Simulation summary

With DFT (PBEsol), we obtain for the (101̄0) facet of intermetallic Mn₅Ni [P6̄2m] (14.8 Å slab) (remark: doubtful) an electron work function of 3.85 eV.

Calculations on substitutional sodium on the tantalum site in B-tantalum pentoxide (sublattice concentration 1/8) with DFT (PBEsol) yield a net spin magnetisation per cell of 4 Bohr magnetons and a largest local magnetic moment (spin contribution) of 1.056 Bohr magnetons.

Calculations on Cd substituting for Mg (next to 3 Ag, 4 Au, 6 Mg and 1 Rh) in Mg4RhAu2Ag [R-3m] (1 in 16) with r²SCAN+SOC (remark: doubtful: it includes the strain energy of another functional's geometry) yield a substitutional energy of 0.60 eV.

With WC, we obtain for the (11-20) surface of Cd3STe2 [P3m1] (11.1 Å film) (remark: doubtful: it includes the strain energy of another functional's geometry) an E_surf of 0.28 J/m2.

With vdW-DF, we obtain for the (110) facet of intermetallic Ti₄RuPd [P4/mmm] (8.6 Å slab) a calculated E_gap of 0.00 eV.

Calculations on the (100) facet of intermetallic Pt₂NiZn [I4/mmm] (3.9 Å slab) with TM yield an electron work function of 5.10 eV.

Calculations on the (110) facet of intermetallic W₃Cr [Fm3̄m] (4.4 Å slab) with r²SCAN+rVV10 yield a calculated E_gap of 0.00 eV.

With r2SCAN meta-GGA, we obtain for substitutional germanium on the antimony site in lanthanum tin antimonide LaSn₂Sb [P4/mmm] (sublattice concentration 1/8) a DOS within ~0.4 eV of E_F of 0.576 states/eV per atom.

With DFT (PBEsol), we obtain for substitutional vanadium on the manganese site in manganese rhodium antimonide Mn₂Rh₃Sb [P3̄m1] (sublattice concentration 1/12) an a of 4.341 Å, a c of 5.365 Å, an average distance from the dopant site to its 14 nearest neighbors of 2.824 Å and a ΔV_atom/V_atom of 0.119 %.

Calculations on the (100) facet of intermetallic ScNiCu [Cmcm] (3.9 Å slab) with r2SCAN meta-GGA yield an average distance from each atom to its closest neighbor of 2.430 Å, a film thickness measured between the outermost atomic centers of 1.941 Å and a shortest nearest-neighbor distance of 2.401 Å.

With HSE06 hybrid DFT, we obtain for a neutral Si vacancy (site 4 of 4) in Ti4RuNi3Si4 [Pm] (24-atom cell) a DOS within ~0.4 eV of E_F of 0.479 states/eV per atom.

With HISS, we obtain for the (10-10) surface of La3Pt2CuIn3 [P-62m] (20.0 Å film) an electron work function of 2.77 eV.